Simulation summary

Within GFN1-xTB (tight binding), In5P2As3 [I-4m2, No. 119] (under biaxial strain of +1.6% in the (110) plane, other dimensions fixed) is found to have a strain energy Es of 5.209 meV per atom and a mean in-plane stress (negative in compression) of 1.848 GPa.

SrCaZnP2 [Cmc21, No. 36] (-3% biaxial strain parallel to (001)) was studied in PET-OMat-S+D3(BJ) (machine-learned potential), where its strain energy Es equals 15.67 meV per atom and its mean in-plane stress (negative in compression) equals -3.770 GPa.

Sc2W2BC2 [P1] (+1.6% biaxial strain in the (001) plane, other dimensions held) was studied in r2SCAN (remark: doubtful), where its strain energy Es equals 9.409 meV per atom.

Within PET-MAD-S 1.6 (machine-learned potential), TiNbSn2As2 [P4mm] (+4.5% biaxial strain in the (001) plane) is found to have a strain energy Es of 59.21 meV per atom and a mean in-plane stress (negative in compression) of 9.041 GPa.